{"compound": "CuLuTe₂", "space_group": "R3m, No. 160", "method": "Boltzmann transport with scattering in proportion to the density of states (r2SCAN's bands fitted to HSE06's, with spin-orbit coupling)", "thermopower at 600 K for electron doping of 10²⁰ cm⁻³ in the DOS scattering model [uV/K]": -183, "S (p = 10²⁰ cm⁻³, T = 600 K, τ⁻¹ ∝ DOS) [uV/K]": 71}
{"compound": "ZrCl₄ (zirconium chloride)", "space_group": "Cmmm, No. 65", "system": "temperature: 600, bands: hse06, doping: 20", "method": "Boltzmann transport with scattering in proportion to the density of states (r2SCAN's bands fitted to HSE06's, with spin-orbit coupling)", "thermopower at 600 K for electron doping of 10²⁰ cm⁻³ in the DOS scattering model [uV/K]": -328, "S (p = 10²⁰ cm⁻³, T = 600 K, τ⁻¹ ∝ DOS) [uV/K]": 334}
{"compound": "GaSrSiH", "space_group": "P3m1, No. 156", "system": "temperature: 600, doping: 20", "method": "scattering in proportion to the density of states in r2SCAN with spin-orbit coupling", "thermopower at 600 K for electron doping of 10²⁰ cm⁻³ in the DOS scattering model [uV/K]": -152, "S (p = 10²⁰ cm⁻³, T = 600 K, τ⁻¹ ∝ DOS) [uV/K]": 98}
{"compound": "Ag₃K₃As₂", "space_group": "R3̄m, No. 166", "system": "temperature: 600, bands: hse06, doping: 20", "method": "Boltzmann transport with scattering in proportion to the density of states (r2SCAN's bands fitted to HSE06's, with spin-orbit coupling)", "thermopower at 600 K for electron doping of 10²⁰ cm⁻³ in the DOS scattering model [uV/K]": -62, "S (p = 10²⁰ cm⁻³, T = 600 K, τ⁻¹ ∝ DOS) [uV/K]": 120}
{"compound": "CaCs₂H₄", "space_group": "I4/mmm, No. 139", "system": "temperature: 600, bands: hse06, doping: 20", "method": "Boltzmann transport with scattering in proportion to the density of states (r2SCAN's bands fitted to HSE06's, with spin-orbit coupling)", "thermopower at 600 K for electron doping of 10²⁰ cm⁻³ in the DOS scattering model [uV/K]": -238, "S (p = 10²⁰ cm⁻³, T = 600 K, τ⁻¹ ∝ DOS) [uV/K]": 282}
{"compound": "Pb3Te2Br2", "space_group": "C2/m", "method": "Boltzmann transport with scattering in proportion to the density of states (r2SCAN's bands fitted to HSE06's, with spin-orbit coupling)", "thermopower at 600 K for electron doping of 10²⁰ cm⁻³ in the DOS scattering model [uV/K]": -35, "S (p = 10²⁰ cm⁻³, T = 600 K, τ⁻¹ ∝ DOS) [uV/K]": 68}
{"compound": "NdSrON", "space_group": "P4/mmm, No. 123", "system": "temperature: 600, doping: 20", "method": "scattering in proportion to the density of states in r2SCAN", "thermopower at 600 K for electron doping of 10²⁰ cm⁻³ in the DOS scattering model [uV/K]": -48, "S (p = 10²⁰ cm⁻³, T = 600 K, τ⁻¹ ∝ DOS) [uV/K]": 138}